AlN, pair made of scandium at the aluminum position and the nitrogen self-interstitial, charge +2, spin 1/2, about Cs symmetry, nucleus: Al with 4 N at 1.85 to 1.95 Å, 4.49 Å from the atom with the most spin, mean of 2 alike
functional: DD-PBE0 on HSE06 geometries
remark: the isotropic part lacks core polarization
²⁷Al Fermi contact coupling A_iso: 2.51 MHz
b(²⁷Al) = (A∥ − A_iso)/2: 0.52 MHz